First-principles data

Calculations on Ag1 O4 P1 Zn1 in I-4 with MACE-MPA-0 (machine-learned potential) yield a formation energy from the elements of -1.77 eV atom⁻¹.
Calculations on ordered Li3Sb0.5As0.5 in P4/nmm ((2,2) superlattice) with GGA-PBEsol yield a directionally averaged hole effective mass (harmonic mean) of 0.308 m₀, a Voigt–Reuss–Hill shear modulus of 30.53 GPa, a Hill-averaged Young's modulus of 71.81 GPa, a VRH Poisson's ratio of 0.176, a vL (polycrystal) of 4.947 km s⁻¹ and a vt (polycrystal) of 3.102 km s⁻¹.
With HSE06, we obtain for Mo1 Ni6 Ru3 W2 in C2/m a formation energy from the elements of 0.06 eV atom⁻¹.
Calculations on KNa2AuSe2 in Pnnm with N12 (remark: without LO-TO splitting) yield a highest optical phonon frequency at Γ of 234 cm⁻¹.
With PBEsol+DMFT, we obtain for Hf1 Ir1 Ta1 Ti3 in R3m a largest persistent d-electron local moment in the paramagnet of 0.128 μB, a maximum equal-time d-shell moment of 1.620 μB and a quasiparticle mass renormalisation of 1.112.
Calculations on TaNbMo3 in R3m with GGA-PBEsol yield a DOS near EF (about ±0.2 eV) of 0.536 states/eV per atom, a Voigt–Reuss–Hill shear modulus of 100.8 GPa, a Hill-averaged Young's modulus of 266.1 GPa, a single-crystal elastic constant C11 of 381.9 GPa, a single-crystal elastic constant C12 of 171.4 GPa and a single-crystal elastic constant C13 of 193.6 GPa.
Calculations on Au1 P2 in P21/c with GGA-PBEsol yield a Voigt–Reuss–Hill shear modulus of 36.41 GPa, a Hill-averaged Young's modulus of 91.62 GPa, a VRH Poisson's ratio of 0.258, a vL (polycrystal) of 3.796 km s⁻¹ and a vt (polycrystal) of 2.168 km s⁻¹.
Calculations on Al1 Rb1 Si1 in P63/mmc with GGA-PBEsol yield a frequency of the lowest Γ-point optical mode (negative values denote imaginary frequencies) of 50.94 cm⁻¹.
With r²SCAN, we obtain for ordered Ga0.75Al0.25P in R3m (-2.4% [0001] uniaxial strain, lateral dimensions fixed) a calculated lowest direct band-gap energy E_dir of 1.910 eV.
Calculations on ordered Al0.5Ga0.5N in Pmn21 with GLLB-SC yield a calculated bandgap of 4.65 eV.
With EAM (force field), we obtain for Al2 Co7 in P-3m1 a V/N of 11.9 Å^3/atom.
With r²SCAN, we obtain for Ag2 Au1 in C2/m ((001) biaxial strain, ε∥ = -2.25%, ε⊥ = 0) a DOS near EF (about ±0.2 eV) of 0.241 states/eV per atom, a strain energy of 15.41 meV/atom and a mean in-plane stress σ∥ (positive = tensile) of -6.784 GPa.